Computed values

| Crystal | System | Theory | Remark | net spin magnetization summed over all As sites [electrons] | net spin magnetization summed over all Ga sites [electrons] | net spin magnetization summed over all H sites [electrons] | net spin magnetization summed over all Se sites [electrons] |
|---|---|---|---|---|---|---|---|
| GaAs | $\mathrm{Se_{As}}$–$\mathrm{H_{i}}$ pair, +1 charge state, S = 1/2, near-C3v symmetry | DD-PBE0 on HSE06 geometries | this charge is never the stable one | 0.21 | 0.23 | 0.21 | 0.35 |